a-HfO2 with a surface OH coverage of 6.7 per nm², reaction O-H* + HfCp(NMe2)3 → O-Hf(C5H5)(NMe2)2* + HNMe2 (HfCp(NMe2)3 = (cyclopentadienyl)tris(dimethylamido)hafnium) at a full inhibitor layer of CF3COOH (bound by CF3COOH + OH* → C2O2F3* + H2O; 4.2 per nm²), 1.19 nm² cell by r²SCAN+rVV10 (remark: an unconfirmed saddle; one patch of a glass that a learned potential made) → Bader charge on the reacting O atom in the transition state -1.26 e, Bader charge on the reacting H atom in the transition state 0.52 e, Bader charge on the reacting Hf atom in the transition state 2.36 e, Bader charge on the reacting N atom in the transition state -1.22 e
a-SiO2 with a surface OH coverage of 4.1 per nm², reaction O-[C3H9Si]* + HfCl4 → O-HfCl3* + [C3H9Si]Cl at a full inhibitor layer of (dimethylamino)trimethylsilane (bound by SiMe3(NMe2) + H* → SiC3H9* + C2H7N; 2.8 per nm²), 1.45 nm² cell by r²SCAN+rVV10 (remark: one patch of a glass that a learned potential made; the slab has a lower form) → Bader charge on the reacting O atom in the transition state -1.54 e, Bader charge on the reacting Si atom in the transition state 2.82 e, Bader charge on the reacting Hf atom in the transition state 2.55 e, Bader charge on the reacting Cl atom in the transition state -0.66 e
a-Al2O3 with a surface OH coverage of 7.2 per nm², reaction O-[C3H9Si]* + Mo(MeCp)(CO)2(NO) → O-Mo(CO)2(NO)* + [C3H9Si]MeCp (Mo(MeCp)(CO)2(NO) = dicarbonyl(methylcyclopentadienyl)(nitrosyl)molybdenum) at a full inhibitor layer of (dimethylamino)trimethylsilane (bound by SiMe3(NMe2) + H* → SiC3H9* + C2H7N; 2.7 per nm²), 1.11 nm² cell by r²SCAN+rVV10 (remark: one patch of a glass that a learned potential made; the slab has a lower form) → Bader charge on the reacting O atom in the transition state -1.58 e, Bader charge on the reacting Si atom in the transition state 2.90 e, Bader charge on the reacting Mo atom in the transition state 1.74 e, Bader charge on the reacting C atom in the transition state -0.39 e